DFT results

Formula & Space group & Case & Theory & Result & experiment \\
\hline
calcite-type chromium borate & - & - & r2SCAN+U+rVV10 & crystallographic density D$_x$ 4.27 g/cm^3; formation energy with respect to competing phases -54 meV atom⁻¹ & - \\
manganese ruthenium arsenide MnRuAs & P$\bar{6}$2m & - & r2SCAN meta-GGA & crystallographic density D$_x$ 8.66 g/cm^3; formation energy with respect to competing phases -83 meV atom⁻¹; cohesive energy 4.52 eV atom⁻¹; density of states at the Fermi level 0.20 per eV per atom & - \\
BeB$_2$N$_2$ & P3m1 & - & r2SCAN meta-GGA & crystallographic density D$_x$ 3.01 g/cm^3; cohesive energy 5.81 eV atom⁻¹ & - \\
Th2C2N & C2/m & - & r2SCAN meta-GGA & crystallographic density D$_x$ 10.22 g/cm^3; formation energy with respect to competing phases 21 meV atom⁻¹; cohesive energy 7.29 eV atom⁻¹; density of states at the Fermi level 0.31 per eV per atom & - \\
ScSF & Pmmn & - & r2SCAN+D4 & crystallographic density D$_x$ 2.85 g/cm^3; formation energy with respect to competing phases 102 meV atom⁻¹ & - \\
hafnium molybdenum technetium germanide Hf$_3$MoTc$_2$Ge$_3$ & Amm2 & - & DFT (PBEsol) & crystallographic density D$_x$ 11.86 g/cm^3; density of states at the Fermi level 0.53 per eV per atom & - \\
calcium magnesium antimonide CaMg$_2$Sb$_2$ & P$\bar{3}$m1 & - & r2SCAN meta-GGA & crystallographic density D$_x$ 3.89 g/cm^3; formation energy with respect to competing phases -97 meV atom⁻¹; cohesive energy 3.01 eV atom⁻¹ & density = 3.95 g/cm³ (Al2CaSi2 type, direct density measurement) \\
potassium copper telluride KCu$_2$Te$_2$ & I4/mmm & - & DFT (PBEsol) & crystallographic density D$_x$ 5.65 g/cm^3; density of states at the Fermi level 0.33 per eV per atom & - \\
lutetium nickel phosphide LuNiP & P$\bar{6}$m2 & - & DFT (PBE) & crystallographic density D$_x$ 9.02 g/cm^3; formation energy with respect to competing phases -79 meV atom⁻¹; cohesive energy 5.33 eV atom⁻¹; density of states at the Fermi level 0.45 per eV per atom & - \\
potassium copper zinc telluride KCuZnTe$_2$ & I$\bar{4}$m2 & - & r2SCAN+rVV10 & crystallographic density D$_x$ 5.30 g/cm^3; formation energy with respect to competing phases 32 meV atom⁻¹; cohesive energy 2.97 eV atom⁻¹ & KCuZnTe2 (tetragonal, I4/mmm): density = 5.172 g/cm³ (X-ray density) \\
CsGaSbBr$_7$ & Cm & - & r2SCAN meta-GGA & crystallographic density D$_x$ 3.84 g/cm^3; formation energy with respect to competing phases 17 meV atom⁻¹; cohesive energy 2.65 eV atom⁻¹ & - \\
24R-silicon carbide & - & - & r2SCAN meta-GGA & crystallographic density D$_x$ 3.22 g/cm^3; formation energy with respect to competing phases -300 meV atom⁻¹; cohesive energy 6.44 eV atom⁻¹ & SiC (phase not stated): density = 3200 kg/m³ (filament), cohesive energy = 6.15 eV per atom \\
K$_2$RuONI$_5$ & Pnma & - & r2SCAN+rVV10 & crystallographic density D$_x$ 4.30 g/cm^3; formation energy with respect to competing phases 59 meV atom⁻¹; cohesive energy 3.19 eV atom⁻¹ & - \\
LuAgCd3Se5 & P3m1 & - & r2SCAN+rVV10 & crystallographic density D$_x$ 6.22 g/cm^3; formation energy with respect to competing phases 31 meV atom⁻¹; cohesive energy 3.46 eV atom⁻¹ & - \\
Ba-Zn-In compound BaZnIn$_3$ & I4mm & - & DFT (PBEsol) & crystallographic density D$_x$ 6.86 g/cm^3; density of states at the Fermi level 0.41 per eV per atom & - \\
rubidium perrhenate & I4$_1$/amd & - & r2SCAN meta-GGA & crystallographic density D$_x$ 4.31 g/cm^3; cohesive energy 5.30 eV atom⁻¹ & RbReO4 (H0_4, I41/a): density = 4.99 g/cm³ \\
Sr-Ag compound SrAg & Cmcm & treated as non-magnetic & r2SCAN meta-GGA & crystallographic density D$_x$ 5.13 g/cm^3; cohesive energy 2.62 eV atom⁻¹; density of states at the Fermi level 0.612 per eV per atom & SrAg (orthorhombic, Pnma): density = 5.13 g/cm³ (X-ray diffraction) \\
Hg3TaF6 & P-31m & - & r2SCAN+rVV10 & crystallographic density D$_x$ 9.08 g/cm^3; cohesive energy 4.02 eV atom⁻¹; density of states at the Fermi level 0.08 per eV per atom & - \\
Rh-Pd-Cd-Pb compound RhPd$_2$CdPb$_2$ & Cmmm & - & r2SCAN meta-GGA & crystallographic density D$_x$ 11.02 g/cm^3; formation energy with respect to competing phases 59 meV atom⁻¹; cohesive energy 3.63 eV atom⁻¹; density of states at the Fermi level 0.38 per eV per atom & - \\
Ba2H6MnNa & Fm-3m, cubic & no spin & r2SCAN meta-GGA & crystallographic density D$_x$ 4.61 g/cm^3; cohesive energy 2.64 eV atom⁻¹ & - \\
Ca-Ni-Al compound CaNiAl$_9$ & P6$_3$/mmc & - & r2SCAN meta-GGA & crystallographic density D$_x$ 2.93 g/cm^3; formation energy with respect to competing phases 2 meV atom⁻¹; cohesive energy 3.80 eV atom⁻¹; density of states at the Fermi level 0.29 per eV per atom & - \\
lithium silicide Li$_3$Si$_2$ & I4$_1$/amd & - & r2SCAN meta-GGA & crystallographic density D$_x$ 1.61 g/cm^3; cohesive energy 2.99 eV atom⁻¹; density of states at the Fermi level 0.126 per eV per atom & - \\
titanium aluminum oxide Ti$_3$AlO & Pm$\bar{3}$m & - & r2SCAN meta-GGA & crystallographic density D$_x$ 4.47 g/cm^3; formation energy with respect to competing phases 85 meV atom⁻¹; cohesive energy 5.40 eV atom⁻¹; density of states at the Fermi level 0.99 per eV per atom & - \\
Ba2PbWO6 & R-3 & - & r2SCAN meta-GGA & crystallographic density D$_x$ 7.83 g/cm^3; formation energy with respect to competing phases 63 meV atom⁻¹; cohesive energy 5.74 eV atom⁻¹ & - \\